HSE predicts that PdPtNi<sub>6</sub>B<sub>4</sub> (Amm2) has a calculated E<sub>g</sub> of 0.0 eV.

r²SCAN gives La<sub>3</sub>Co<sub>2</sub>Ga<sub>3</sub> (C2/m) an a of 16.25 angstrom, a cell length b of 4.378 angstrom, a unit cell dimension c of 4.993 angstrom, a volumetric mass density of 7.062 g/cc, a mean nearest-neighbour distance of 2.640 angstrom and a lattice angle β of the conventional cell of 100.1 degrees.

GGA-PBEsol gives TaMo<sub>3</sub>W<sub>2</sub>Al<sub>2</sub> (I4mm) a longitudinal acoustic velocity (polycrystalline average) of 5.020 km/s, an aggregate shear-wave velocity V<sub>S</sub> of 2.221 km/s and an elastic Debye temperature θ<sub>D</sub> of 298.8 K.

GGA-PBEsol predicts that the Mn<sub>2</sub>AlO<sub>6</sub> (10-10) surface (P-31m) (4.1 Å film) has an electronic DOS in a window of about ±0.2 eV centered on the Fermi energy of 0.627 states/eV per atom, a spin polarisation near the Fermi level of 99.31 % and a highest spin moment of any atom of 1.285 μB.

r²SCAN gives a (100) thin film of MgRuGa (about 10 Å thick (on the ordered crystal's own axes), with Al for the outermost Ga) a calculated E<sub>g</sub> of 0.0 eV.

PBEsol+SOC predicts that Mg2InAl3O8 (C2/m) has a calculated maximum gap around the Fermi energy of 3.538 eV and a calculated HOMO-LUMO gap of 3.538 eV.

HSE03+SOC predicts that the BaMg<sub>2</sub>Ge<sub>2</sub> (100) surface (I4/mmm) (6.9 Å film) has an E<sub>vac</sub> − E<sub>F</sub> of 3.5 eV.

TM gives neutral interstitial Sc (Sc<sub>i</sub>) in MgSc<sub>2</sub>MoO<sub>6</sub> (R3) (40-atom cell) a calculated HOMO-LUMO gap of 0.000 eV.

HSE gives the Cs<sub>2</sub>BiF<sub>6</sub> (10-10) surface (P-3m1) (16.8 Å film) a calculated E<sub>g</sub> of 0.0 eV.

vdW-DF2 predicts that Ge substituting for Sn in Au2AgIn2Sn (P-4m2) (1 in 4) (remark: doubtful: it includes the strain energy of another functional's geometry) has a ΔE<sub>sub</sub> of 0.3 eV.

SOGGA gives a (11-20) film of RbTeF6 (about 8 Å thick (on the ordered crystal's own axes), with Cl for the outermost F) a calculated E<sub>g</sub> of 0.0 eV.

MACE-MPA-0 (machine-learned potential) predicts that Cd<sub>2</sub>OSe (I-42d) has a second-order elastic constant C<sub>44</sub> of 26.72 GPa, a Poisson's ratio ν<sub>H</sub> in the Hill approximation of 0.380, a longitudinal acoustic velocity (polycrystalline average) of 3.778 km/s, an aggregate shear-wave velocity V<sub>S</sub> of 1.664 km/s and an elastic Debye temperature θ<sub>D</sub> of 198.8 K.

WC predicts that the NbRhAu (110) surface (I4mm) (4.7 Å film) has an E<sub>vac</sub> − E<sub>F</sub> of 4.9 eV.

GGA-PBEsol predicts that BiAlO3 (Pcca) has an E<sub>form</sub> of -2.1 eV atom⁻¹.

r²SCAN gives the IrNi<sub>5</sub> (010) surface (Cm) (6.4 Å film) an electronic DOS in a window of about ±0.2 eV centered on the Fermi energy of 0.989 states/eV per atom, a spin polarisation near the Fermi level of -69.60 % and a highest spin moment of any atom of 0.965 μB.

WC gives Li<sub>4</sub>Si<sub>2</sub>TeSe<sub>4</sub>S (Cm) an electron effective mass m* of 0.55 m₀.

GGA-PBEsol gives a (100) thin film of LaTaGe (about 8 Å thick (on the ordered crystal's own axes), with Ce for the outermost La) a mean nearest-neighbour distance of 2.788 angstrom, a separation of the outermost nuclei along the surface normal of 6.208 angstrom and a substituent–host NN distance in the slab of 3.003 angstrom.

HSE predicts that the RbSnCl<sub>2</sub>I (110) surface (P2<sub>1</sub>/m) (9.2 Å film) has a calculated E<sub>g</sub> (direct) of 4.078 eV.

AM05 predicts that a Bi substitutional on Te (BiTe) (site 1 of 2) in CsRbAg<sub>2</sub>ZrTe<sub>4</sub> (P2) (1 in 16) has a calculated maximum gap around the Fermi energy of 0.936 eV and a calculated HOMO-LUMO gap of 0.146 eV.

HSE predicts that the neutral Zn vacancy (VZn) (site 1 of 2) in MgAgZn<sub>2</sub> (I-4m2) (32-atom cell) (remark: doubtful) has an electronic DOS in a window of about ±0.4 eV centered on the Fermi energy of 0.221 states/eV per atom.

HSE gives a neutral Zr antisite on the Mg site (ZrMg) in Mg<sub>3</sub>Hf<sub>3</sub>Zr (P6<sub>3</sub>/m) (28-atom cell, from the pure elements) (remark: doubtful: it includes the strain energy of another functional's geometry) an E<sub>f</sub> of -0.1 eV.

LDA (VWN) gives the Zr<sub>2</sub>NbIn (110) surface (P4/mmm) (7.5 Å film) a calculated E<sub>g</sub> of 0.0 eV.

vdW-DF3-opt2 gives the Ga<sub>3</sub>Al<sub>2</sub>N<sub>2</sub>P<sub>3</sub> (100) surface (I-4m2) (5.4 Å film) (remark: doubtful: it includes the strain energy of another functional's geometry) a surface energy of 1.1 J/m2.

r²SCAN predicts that the NbAsO<sub>5</sub> (100) surface (P4/n) (6.6 Å film) has an E<sub>vac</sub> − E<sub>VBM</sub> of 8.5 eV.

TM gives the (001) surface of WRh3 (Pmmn) (14.2 Å film) an E<sub>vac</sub> − E<sub>F</sub> of 5.0 eV.

HSE gives the TaSi<sub>2</sub>C<sub>3</sub> (010) surface (Cmc2<sub>1</sub>) (8.5 Å film) an E<sub>vac</sub> − E<sub>F</sub> of 4.3 eV.

HSE predicts that Ga substituting for Si in PtPdSi (P4/nmm) (1 in 8) has an electronic DOS in a window of about ±0.4 eV centered on the Fermi energy of 0.109 states/eV per atom.

HSE gives the CrPt<sub>5</sub> (101) surface (P4/mmm) (10.6 Å film) (remark: doubtful: it includes the strain energy of another functional's geometry) a surface energy of 1.8 J/m2.

rev-vdW-DF2 predicts that the (101) surface of Nb4SiBi2 (I4/mcm) (11.1 Å film) has an electronic DOS in a window of about ±0.2 eV centered on the Fermi energy of 0.771 states/eV per atom.

r2SCAN+SOC gives the Ba<sub>2</sub>Cu<sub>4</sub>Zn<sub>5</sub> (100) surface (C2/m) (10.2 Å film) an E<sub>vac</sub> − E<sub>F</sub> of 2.5 eV.

r²SCAN predicts that the TiCuGeSi (100) surface (P4/nmm) (3.6 Å film) has a mean nearest-neighbour distance of 2.417 angstrom, a vertical distance between the film's topmost and bottommost nuclei of 2.440 angstrom and a shortest interatomic distance of 2.314 angstrom.

DFT-LDA predicts that an Al substitutional on B (AlB) in BaBF<sub>5</sub> (Pmn2<sub>1</sub>) (1 in 4) has a calculated maximum gap around the Fermi energy of 6.962 eV and a calculated HOMO-LUMO gap of 6.962 eV.